Rb2KNaH4 (Cmcm) | HSE06 hybrid DFT | calculated VBM–CBM gap 3.80 eV
Cs2VTe2S (C2/m) | HSE06 hybrid DFT | calculated VBM–CBM gap 1.92 eV
trigonal mercury telluride (P3221) | GW (G0W0@r2SCAN) | calculated VBM–CBM gap 0.97 eV [lab value: HgTe (zincblende, F-43m): band gap 0.0 eV (298 K, zero-gap, direct)]
orthorhombic CsLiBaF4 (Cmcm) | r2SCAN meta-GGA | calculated VBM–CBM gap 6.92 eV
monoclinic Ca2TiVO6 (P21/m) | HSE06 hybrid DFT | calculated VBM–CBM gap 2.10 eV
tetragonal Ca2Pd3AuSb4 (P-4m2) | r2SCAN meta-GGA | calculated VBM–CBM gap 0.00 eV
rhombohedral Sr2Zn15Al2 (R-3m) | r2SCAN meta-GGA | calculated VBM–CBM gap 0.00 eV
orthorhombic CaNiSnO(PO4)2 (Pnma) | HSE06 hybrid DFT | calculated VBM–CBM gap 4.52 eV
monoclinic Ca4Ni3C4N (C2/m) | r2SCAN meta-GGA | calculated VBM–CBM gap 0.00 eV
Hf2ZrGaN (Cmcm) | r2SCAN meta-GGA | calculated VBM–CBM gap 0.00 eV
monoclinic Ba2CuF6 (C2/m) | HSE06 hybrid DFT | calculated VBM–CBM gap 4.41 eV
rhombohedral PbGeF6 (R-3) | HSE06 hybrid DFT | calculated VBM–CBM gap 6.84 eV
orthorhombic Ca3Pd2Ge2 (Pbcm) | r2SCAN meta-GGA | calculated VBM–CBM gap 0.00 eV
Cs2Sn(PO4)2 (P-3) | HSE06 hybrid DFT | calculated VBM–CBM gap 5.75 eV
TlLa2InO6 (P21/c) | r2SCAN meta-GGA | calculated VBM–CBM gap 2.14 eV
orthorhombic Ti2PS10 (P21212) | HSE06 hybrid DFT | calculated VBM–CBM gap 1.72 eV
monoclinic Tl2ZrI4Br2 (C2/m) | HSE06 hybrid DFT | calculated VBM–CBM gap 2.56 eV
Li2BiInSe4 (P2/m) | HSE06 hybrid DFT | calculated VBM–CBM gap 1.11 eV
rhombohedral AgIn2Bi (R3m) | r2SCAN+rVV10 | calculated VBM–CBM gap 0.00 eV
triclinic C24H44N2O4 (P-1) | r2SCAN+rVV10 | calculated VBM–CBM gap 3.44 eV
Cs3BO3 (Pbam) | HSE06 hybrid DFT | calculated VBM–CBM gap 4.03 eV
trigonal HgSiPH (P3m1) | HSE06 hybrid DFT | calculated VBM–CBM gap 1.34 eV
tetragonal Ag4TeS4 (I4/m) | r2SCAN meta-GGA | calculated VBM–CBM gap 0.00 eV
rhombohedral ordered RbMg0.5Zn0.5Cl3 (R-3m) | r2SCAN+rVV10 | calculated VBM–CBM gap 4.24 eV
orthorhombic Cs2As3 (Fmmm) | HSE06 hybrid DFT | calculated VBM–CBM gap 0.91 eV
monoclinic La4YN4 (C2/m) | HSE06 hybrid DFT | calculated VBM–CBM gap 0.00 eV
monoclinic ordered Hf0.5Ti1.5Rh3 (P21/m) | r2SCAN meta-GGA | calculated VBM–CBM gap 0.00 eV
tetragonal LuNiOsSi2 (I-4m2) | r2SCAN meta-GGA | calculated VBM–CBM gap 0.00 eV
trigonal MgTiTeO6 (P-31c) | HSE06 hybrid DFT | calculated VBM–CBM gap 4.23 eV
monoclinic Ca3SnSi2O9 (P21/c) | HSE06 hybrid DFT | calculated VBM–CBM gap 5.48 eV
triclinic C11H16N2O3 (P-1) | HSE06 hybrid DFT | calculated VBM–CBM gap 4.84 eV
orthorhombic USn2Se4 (Pbam) | HSE06 hybrid DFT | calculated VBM–CBM gap 1.57 eV